* the reaction IrCl(CO)3* + Al* → Ir(CO)3* + AlCl* on Ir(111) precovered with 11.6 Al per nm², 1.03 nm² cell: RPBE//rev-vdW-DF2 (remark: the surface itself rearranges; an adsorbed state may be short-lived; it may split as it lands; the layer rearranges into a higher form than its reference, and a lower one may exist; the barrier may be too high, as the path starts above the reactants' lowest state; the search may have missed a lower arrangement of the layer; the path may rise further; only an estimate, as no saddle converged) activation barrier from the separately adsorbed reactants 1.05 eV
* CHCHCCH(O)CH₂CH₂CC* + O* → CHCHCCH(O)CH₂CHCC* + OH* on Rh(100): RPBE//rev-vdW-DF2 activation barrier from the separately adsorbed reactants 1.23 eV
* Br migration from adsorbed ZrBr₄ to adsorbed Al(CH₃CH(CH₂)CH₃)2 to give Al(CH₃CH(CH₂)CH₃)2Br* + ZrBr₃* on Al-terminated D023-ZrAl₃(110): r2SCAN+rVV10//rev-vdW-DF2 (remark: the same calculation in rev-vdW-DF2 missed its lab check; further bonds break past the saddle) activation barrier from the separately adsorbed reactants 0.83 eV